Calculated properties

* neutral loss of OH on electron ionization of gaseous Hf(OH)<sub>4</sub> (products: Hf(OH)<sub>3</sub>⁺ + OH + 2 e⁻): CCSD(T)//ωB97X-D3(BJ) (remark: not checked against measurements) 0 K thermochemical threshold energy 12.10 eV
* CaIrIn4 in Pmma, r2SCAN structure, axes b < c < a: PBEsol + Boltzmann transport with a constant mean free path (remark: not checked against measurements) Δρ<sub>⊥</sub>/ρ<sub>0</sub> (orbital, averaged over three axes, Bλ = 100 T·nm) 1.3 %, Δρ<sub>⊥</sub>/ρ<sub>0</sub> (orbital, averaged over three axes, Bλ = 1000 T·nm) 43 %, longitudinal orbital MR (three-axis average, field × mean free path = 100 T nm) 0.47 %, longitudinal orbital MR (three-axis average, field × mean free path = 1000 T nm) 9.0 %
* Cu in Fm-3m, #225, cleavage along a (100) plane doped with Sn at Cu sites, 3.92 Sn per nm² or 1 per 4 primitive cells of the plane, neutral cell, cut between atomic planes 1.79 Å apart: r2SCAN tensile stress across the cleavage plane when rigidly opened by 0.25 Å 15.4 GPa, tensile stress across the cleavage plane when rigidly opened by 0.45 Å 18.9 GPa, tensile stress across the cleavage plane when rigidly opened by 0.52 Å 19.2 GPa, tensile stress across the cleavage plane when rigidly opened by 0.65 Å 18.7 GPa, tensile stress across the cleavage plane when rigidly opened by 0.9 Å 16.2 GPa, tensile stress across the cleavage plane when rigidly opened by 1.4 Å 9.67 GPa
* 4-atom rhodium nucleus on clean θ-TaN(0001) (Ta-terminated), lowest form found, unreacted with the surface: PBEsol (remark: the same calculation in r2SCAN+rVV10 missed its lab check; a larger cell may hold a lower, longer shape) E<sub>b</sub>/n relative to isolated adatoms (positive = attractive) -0.03 eV, energy to remove one atom from the cluster as an isolated adatom -0.06 eV, ΔE per atom relative to bulk metal -0.83 eV, E<sub>b</sub> = (E<sub>slab</sub> + n E<sub>atom</sub> − E<sub>cluster</sub>/slab)/n 7.50 eV, E_2 + E_2 − E<sub>N</sub> (adsorbed clusters, N the total number of atoms) 0.09 eV